compound; case; functional; remark; result
reaction Rh(hfac)(CO)2* → Rh(CO)2* + hfac* on Rh(111) precovered with 11.4 Al per nm²; 1.57 nm² cell, hfac: hexafluoroacetylacetonate; rev-vdW-DF2; "this method missed its lab check on clean surfaces' barriers; the surface itself rearranges; it may split as it lands; the layer has a lower arrangement that the search missed; the search may have missed a lower arrangement of the layer"; ETS − EIS, with the adsorbed reactant as initial state 0.54 eV
CHCCHCC(a) → CHCCHC(a) + C(a) on the iridium (100) surface; -; rev-vdW-DF2; this method missed its lab check; ETS − EIS, with the adsorbed reactant as initial state 1.21 eV
conversion of surface-bound Mo((CH₃)₃CN)2Cl₂ into Mo(CH₃C(CH₂)(CH₃)N)((CH₃)₃CN)Cl₂* and an adsorbed H atom on a (110) molybdenum surface with 14.3 coadsorbed Al atoms per nm²; surface cell area 1.75 nm²; RPBE//rev-vdW-DF2; "an adsorbed state may be short-lived; it may split as it lands"; ETS − EIS, with the adsorbed reactant as initial state 1.13 eV
step Ru(acac)3* → Ru(CH₃C(O)CHC(CH₂)O)(acac)2* + H* on the (101̄5) face of ruthenium precovered by 1.2 acetylacetonate adsorbates per nm²; 1.69 nm² cell, acac: acetylacetonate; r²SCAN+rVV10//rev-vdW-DF2; the same calculation in rev-vdW-DF2 missed its lab check on clean surfaces' barriers; "ETS − EIS, with the adsorbed reactant as initial state 0.29 eV; Ea,app (from the gas-phase reactant) -5.17 eV; difference in gas-referenced transition-state energy between the covered and clean surfaces (covered − clean) 0.81 eV"